| Formula | Case | Functional | Remark | Result |
|---|---|---|---|---|
| OH-terminated α-cristobalite SiO2(101), 4.9 single SiOH/nm² | reaction O-ZrCl3* + NH3 → O-ZrCl2(NH2)* + HCl (co-reactant's ligand exchange; following O-H* + ZrCl4 → O-ZrCl3* + HCl; the grafted Zr is bonded to one O and one OH of the surface), 1.63 nm² supercell | r2SCAN+rVV10 | - | ZPE shift of the forward reaction barrier, from the adsorbed state -0.20 eV; ZPE(TS) − ZPE(separated reactants) -0.07 eV; ΔZPE_ads before reaction 0.12 eV; ZPE(separated products) − ZPE(separated reactants) -0.12 eV |
| Si(111), with one F on each top Si atom | etch step (*Si)SiF3 + F2(g) → *SiF + SiF4(g) (F2 breaking the last Si-Si back bond; once the site has reacted with 2 F2), 1.15 nm² cell | r2SCAN+rVV10 | an adsorbed atom starts beneath the surface; other bonds change too; the etchant has already bound at the start; the saddle may be that of another motion | zero-point correction to the activation barrier (from an intermediate) -0.04 eV; ΔZPE of the transition state relative to the separated reactants 0.02 eV |